Calculated properties

| Formula | Symmetry | Functional | Density [g/cm³] | Energy above competing phases [meV/atom] | Cohesive energy [eV/atom] | States at Fermi level [per eV per atom] |
|---|---|---|---|---|---|---|
| YAu3Ga | Pnma | DFT (r2SCAN) | 12.78 | 21 | 4.06 | 0.38 |